First-principles data

Task: estimate the DFT (PBE) result for a sheet of Cr2BrCl5.
Answer: magnetic moment 0.75 μB/atom

Task: estimate the DFT-LDA result for the tetragonal ferrous chloride (100) surface (space group P4_2/mnm) (8.9 Å thick film) (remark: not the ground state).
Answer: magnetic moment 1.33 μB/atom

Q: What does LDA (VWN) give for the (111) surface of Ni (space group Fm-3m) (10.2 Å film)?
A: The magnetic moment is 0.64 μB/atom.

Q: What does DFT (PBE) give for the NiAs-type vanadium phosphide (10-10) surface (space group P6_3/mmc) (8.1 Å thick film)?
A: The magnetic moment is 0.21 μB/atom.

Task: estimate the r2SCAN meta-GGA result for the inverse Heusler Mn2RuSi (110) surface (space group F-43m) (8.1 Å thick film).
Answer: magnetic moment 1.73 μB/atom

Q: What does revPBE give for the L12 MnNi3 (111) surface (space group Pm-3m) (8.2 Å thick film)?
A: The magnetic moment is 1.35 μB/atom.

Task: estimate the optB88-vdW result for a (001)-oriented film of FeCo2 (film thickness ca. 8 Å, {0001} surface in the underlying hexagonal setting, Ru substitution at the outermost Fe positions).
Answer: magnetic moment 1.44 μB/atom

Q: What does DFT (PBE) give for orthorhombic Co3Cu2 (space group Immm)?
A: The magnetic moment is 0.97 μB/atom.

Task: estimate the DFT (PBE) result for L12 VPt3.
Answer: magnetic moment 0.31 μB/atom
When it is measured, the saturation moment per atom is 0.0253 μB (Cu3Au type, atomically ordered).

Q: What does DFT (PBE) give for the (110) surface of rock-salt MnO (space group Fm-3m) (4.7 Å film) (remark: not the ground state)?
A: The magnetic moment is 2.31 μB/atom.

Q: What does DFT-LDA give for the L12 AlFe3 (111) surface (space group Pm-3m) (10.4 Å thick film)?
A: The magnetic moment is 1.76 μB/atom.

Task: estimate the DFT (PBEsol) result for the L21 Co2FeSi (110) surface (3.9 Å thick film).
Answer: magnetic moment 1.24 μB/atom

Q: What does r2SCAN+rVV10 give for the monoclinic NiNbO4 (001) surface (space group P2/c) (5.0 Å thick film)?
A: The magnetic moment is 0.17 μB/atom.

Task: estimate the r2SCAN meta-GGA result for rhombohedral CoFe (space group R-3m).
Answer: magnetic moment 2.30 μB/atom
As measured, CoFe (CuZn type, Pm-3m) has a saturation moment per atom of 2.35 μB (0 K, ordered state).

Task: estimate the DFT (PBE) result for the cubic MnFePtGa (110) surface (space group F-43m) (6.3 Å thick film).
Answer: magnetic moment 1.52 μB/atom

Q: What does DFT-LDA give for a 2D form of monoclinic MnNiCl2I2 (space group Cm) (1L)?
A: The magnetic moment is 1.11 μB/atom.

Q: What does DFT (PBEsol) give for the (110) surface of B2 FeRh (space group Pm-3m) (10.5 Å film)?
A: The magnetic moment is 2.12 μB/atom.

Q: What does DFT (PBE) give for a (100)-oriented film of CoPt2Ni3 (thickness: approx. 13 Å, indexing: ordered cell, substitution: Al for outermost Pt)?
A: The magnetic moment is 0.58 μB/atom.

Task: estimate the DFT (PBE) result for the cubic iron (001) surface (space group Fm-3m) (3.4 Å thick film) (remark: doubtful).
Answer: magnetic moment 2.74 μB/atom

Q: What does DFT (PBEsol) give for the (111) surface of Co (space group Fm-3m) (4.0 Å film)?
A: The magnetic moment is 1.65 μB/atom.

Task: estimate the r2SCAN meta-GGA result for tetragonal Sr2CoMnO5 (space group P4/mmm).
Answer: magnetic moment 0.71 μB/atom

Q: What does DFT (PBEsol) give for BeCo (space group Pm-3m)?
A: The magnetic moment is 0.19 μB/atom.

Q: What does DFT (PBEsol) give for the orthorhombic MoFe2B4 (001) surface (space group Immm) (6.3 Å thick film)?
A: The magnetic moment is 0.46 μB/atom.

Q: What does HSEsol give for a 2D form of rhombohedral MnFeP2Te6 (space group R3) (thickness of 2 layers)?
A: The magnetic moment is 0.34 μB/atom.